* Pt2NiGe (space group P4/mmm): r2SCAN meta-GGA E_form -0.3 eV/atom
* Rb3TaO4 (space group Pnma): r2SCAN meta-GGA E_form -2.4 eV/atom
* Ba2PtGaO6 (space group R-3m): r2SCAN meta-GGA E_form -2.0 eV/atom
* intermetallic LaSc2Ag (space group P4/mmm): r2SCAN meta-GGA E_form -0.1 eV/atom
* CdO (space group P3m1): r2SCAN meta-GGA E_form -1.2 eV/atom [observed: CdO (NaCl structure, Fm-3m): formation enthalpy -61 kcal/mol, or -1.32 eV/atom]
* SeF (space group P1): r²SCAN+rVV10 E_form -1.1 eV/atom
* YNiAs (space group P63/mmc): r2SCAN meta-GGA E_form -1.2 eV/atom
* cesium cerium chloride (CsCe2Cl6) (space group P-31m): r²SCAN+U E_form -2.5 eV/atom
* strontium palladium chloride (SrPdCl6) (space group R-3m): r²SCAN+rVV10 E_form -1.4 eV/atom
* Ta4InC2S (space group P-6m2): r2SCAN meta-GGA E_form -0.6 eV/atom
* RbCuCrTe2Se (space group P21/m): r²SCAN+rVV10 E_form -0.6 eV/atom
* C12H16S2 (space group Pc): r²SCAN+rVV10 E_form 0.0 eV/atom
* sodium silver chloride (NaAg5Cl12) (space group P-1): r²SCAN+rVV10 E_form -0.7 eV/atom
* mercury indium neptunium iodide (HgInNpI6) (space group P312): r²SCAN+U E_form -0.9 eV/atom
* Y2Co3Al9 (space group Cmcm): r2SCAN meta-GGA E_form -0.5 eV/atom
* Pa2Se4Cl (space group Ima2): r²SCAN+rVV10 E_form -1.6 eV/atom
* yttrium magnesium germanide (Y4Mg7Ge6) (space group C2/m): r2SCAN meta-GGA E_form -0.6 eV/atom
* lithium palladium phosphide (LiPd4P2) (space group Cmmm): r2SCAN meta-GGA E_form -0.6 eV/atom
* intermetallic Ti2Rh5Ir (space group Pbam): r2SCAN meta-GGA E_form -0.7 eV/atom
* Nb4GeC2S (space group P-6m2): r2SCAN meta-GGA E_form -0.8 eV/atom
* niobium platinum carbide (Nb6PtC4) (space group Cmcm): r2SCAN meta-GGA E_form -0.7 eV/atom
* scandium cobalt iridium boride (ScCo2IrB) (space group P4/mmm): r2SCAN meta-GGA E_form -0.5 eV/atom
* Sr2Pd2Si (space group Fdd2): r2SCAN meta-GGA E_form -0.7 eV/atom
* intermetallic La3RhIn5 (space group P-62m): r2SCAN meta-GGA E_form -0.7 eV/atom